DFT results

* intermediate of the gas-phase ligand exchange ScCp2Cl + AlH3 → ScHCpCl + AlH2Cp, spin multiplicity 1, containing both the breaking and the forming bonds: ωB97X-D3(BJ) entropy at 298 K and 1 bar relative to the separated reactants -166.1 J/(mol K), Sc-Al distance (additional bond between the two reactants) 2.94 Å, Sc-Al Mayer bond order (additional bond between the two reactants) 0.23, total Hirshfeld charge on the first reactant's atoms 0.10 e
* the product complex of the gas-phase ligand exchange InF3 + SiCl(CH3)3 → InClF2 + SiF(CH3)3, singlet: ωB97X-D3(BJ) entropy at 298 K and 1 bar relative to the separated reactants -143.9 J/(mol K), total Hirshfeld charge on the first reactant's atoms -0.11 e
* the product complex of the gas-phase ligand exchange SiH3N(CH3)2 + BBr3 → SiH2BrN(CH3)2 + BHBr2, singlet: ωB97X-D3(BJ) entropy at 298 K and 1 bar relative to the separated reactants -196.6 J/(mol K), N-B distance (additional bond between the two reactants) 1.62 Å, N-B Mayer bond order (additional bond between the two reactants) 0.80, Si-Br distance (additional bond between the two reactants) 3.05 Å, Si-Br Mayer bond order (additional bond between the two reactants) 0.16, total Hirshfeld charge on the first reactant's atoms 0.34 e
* reactant complex of the gas-phase abstraction Sc(Me-amd)3 + OH → Sc(CH3NC(CH3)NCH2)(Me-amd)2 + H2O, doublet; Me-amd: N,N'-dimethylacetamidinate: ωB97X-D3(BJ) entropy at 298 K and 1 bar relative to the separated reactants -138.5 J/(mol K), Sc-O distance (additional bond between the two reactants) 1.98 Å, Sc-O Mayer bond order (additional bond between the two reactants) 1.07, total Hirshfeld charge on the first reactant's atoms 0.34 e, net spin population on the first reactant's atoms 0.97
* the reactant complex of the gas-phase ligand exchange Rh(EtCp)(CO)2 + AlCl3 → RhCl(CO)2 + Al(EtCp)Cl2, singlet: ωB97X-D3(BJ) entropy at 298 K and 1 bar relative to the separated reactants -187.4 J/(mol K), Rh-Al distance (additional bond between the two reactants) 2.52 Å, Rh-Al Mayer bond order (additional bond between the two reactants) 0.42, total Hirshfeld charge on the first reactant's atoms 0.48 e
* reactant complex of the gas-phase oxidative addition Ir(EtCp)(CO) + SiH2Cl2 → Ir(SiH2Cl)(EtCp)Cl(CO), S = 1: ωB97X-D3(BJ) entropy at 298 K and 1 bar relative to the separated reactants -181.9 J/(mol K), Ir-Cl distance (additional bond between the two reactants) 2.89 Å, Ir-Cl Mayer bond order (additional bond between the two reactants) 0.24, total Hirshfeld charge on the first reactant's atoms 0.30 e, net spin population on the first reactant's atoms 1.43
* pre-reaction complex of the gas-phase ligand exchange Hf(CH3O)(CH3)3 + Al(CH3)3 → Hf(CH3)4 + Al(CH3O)(CH3)2, calculated as a singlet: ωB97X-D3(BJ) entropy at 298 K and 1 bar relative to the separated reactants -203.7 J/(mol K), Hf-Al distance (additional bond between the two reactants) 2.69 Å, Hf-Al Mayer bond order (additional bond between the two reactants) 0.27, Hf-C distance (additional bond between the two reactants) 2.64 Å, Hf-C Mayer bond order (additional bond between the two reactants) 0.32, C-Al distance (additional bond between the two reactants) 2.03 Å
* intermediate of the gas-phase ligand exchange NbH3Cp2 + AlH3 → NbH4Cp + AlH2Cp, spin multiplicity 1, containing both the breaking and the forming bonds: ωB97X-D3(BJ) entropy at 298 K and 1 bar relative to the separated reactants -147.8 J/(mol K), Nb-Al distance (additional bond between the two reactants) 2.69 Å, Nb-Al Mayer bond order (additional bond between the two reactants) 0.48, Nb-H distance (additional bond between the two reactants) 1.88 Å, Nb-H Mayer bond order (additional bond between the two reactants) 0.45, total Hirshfeld charge on the first reactant's atoms 0.06 e